DFT results

CaPt2Ga2 in I4/mmm by r2SCAN -> magnetization M 0.00 Bohr magnetons per atom
Os3Sb2S4 in P2_1/c, no. 14 by r2SCAN+rVV10 -> magnetization M 0.00 Bohr magnetons per atom
Sc6InGa in Fm-3m by r2SCAN -> magnetization M 0.48 Bohr magnetons per atom
vysotskite (PdS) in P42/m by r2SCAN -> magnetization M 0.00 Bohr magnetons per atom
AuGa3As2Te2 in P-4m2, no. 115 by r2SCAN -> magnetization M 0.00 Bohr magnetons per atom
LiH2AsO4 in C2 by r2SCAN+D4 -> magnetization M 0.00 Bohr magnetons per atom
Ca2U2O7 in Fd-3m by r2SCAN -> magnetization M 0.00 Bohr magnetons per atom
γ′-vanadia by r2SCAN -> magnetization M 0.00 Bohr magnetons per atom
TiTa4Re4Os in R-3m, no. 166 by r2SCAN -> magnetization M 0.00 Bohr magnetons per atom
KSc4GeS4 in R-3m, no. 166 by r2SCAN -> magnetization M 0.00 Bohr magnetons per atom
KNi2Al2SbSi2O12 in C2, no. 5 by r2SCAN+U -> magnetization M 0.00 Bohr magnetons per atom
Ca2B2O5 in P-1 by r2SCAN -> magnetization M 0.00 Bohr magnetons per atom
MgRuGa2 in P2_1/c, no. 14 by r2SCAN -> magnetization M 0.00 Bohr magnetons per atom
CaPd6Ag in P4/mmm by r2SCAN -> magnetization M 0.00 Bohr magnetons per atom
In4GeS4 in Pa-3, no. 205 by HSE06 -> magnetization M 0.00 Bohr magnetons per atom
Nd4Cu3Sb8 in P-42m, no. 111 by r2SCAN (remark: 4f moments left out) -> magnetization M 0.00 Bohr magnetons per atom
ThB2C in R-3m, no. 166 by r2SCAN -> magnetization M 0.00 Bohr magnetons per atom
Mg5Al2Te4Se4 in I-4m2, no. 119 by r2SCAN+rVV10 -> magnetization M 0.00 Bohr magnetons per atom
KTh2(PO4)3 (potassium thorium phosphate) in P2_13, no. 198 by r2SCAN -> magnetization M 0.00 Bohr magnetons per atom
Ag2PbTe3 in P-3m1, no. 164 by r2SCAN+rVV10 -> magnetization M 0.00 Bohr magnetons per atom
MgV2O6·2H2O in C2/m by r2SCAN+rVV10 -> magnetization M 0.00 Bohr magnetons per atom
Ga3Al8IrO18 in P21/m by HSE06 -> magnetization M 0.00 Bohr magnetons per atom
ZnO in P63 by HSE06 -> magnetization M 0.00 Bohr magnetons per atom; vs measured: ZnO (P63mc): saturation moment per atom = 0.0045 μB (298 K, defect-induced, 480 nm sputtered oxygen-tuned film; thicker films diamagnetic, SQUID magnetometry)
ordered Mg0.75Zn0.25In2S4 in P-4m2, no. 115 by r2SCAN+rVV10 -> magnetization M 0.00 Bohr magnetons per atom
EuSc22HfTe12S24 in Pmm2 by r2SCAN+rVV10 (remark: the magnetic order is undecided) -> magnetization M 0.12 Bohr magnetons per atom
Tl2Ba5F12 in R-3m, no. 166 by r2SCAN+rVV10 -> magnetization M 0.00 Bohr magnetons per atom
SbSeCl in P3m1, no. 156 by r2SCAN+D4 -> magnetization M 0.00 Bohr magnetons per atom
CsB2C4N in P3 by r2SCAN+rVV10 -> magnetization M 0.00 Bohr magnetons per atom
MnIr5 in P2/m, no. 10 by r2SCAN -> magnetization M 0.00 Bohr magnetons per atom
Rh4CuCd5 in P4/m, no. 83 by r2SCAN -> magnetization M 0.00 Bohr magnetons per atom
Y5Ir13 in P-6m2 by r2SCAN -> magnetization M 0.00 Bohr magnetons per atom
CdZnSeS in Pna21 by r2SCAN -> magnetization M 0.00 Bohr magnetons per atom